Computed values

C1 Si6 Ta10 (space group P-31m) / r2SCAN / formation energy -0.66 eV/atom
Bi1 Na3 Sb2 Sr3 (space group P-62m) / r2SCAN / softest optical mode frequency at q = 0 (negative if unstable) 66.32 1/cm
AlB2-type MnB2 (space group P6/mmm), under +3.38% shear between [1-100] and [0001] / AM05 / net spin moment 0.00 Bohr magnetons per atom; vs lab value: unstrained MnB2 (AlB2 type, P6/mmm): saturation moment per atom 0.0633 μB
hafnium gallium boride HfGaB4 (space group Immm) / r2SCAN / R at 589 nm 53.40 % / n at 589 nm 3.199 / optical constant k at λ = 589 nm 3.134 / n at 193 nm 1.667 / optical constant k at λ = 193 nm 2.344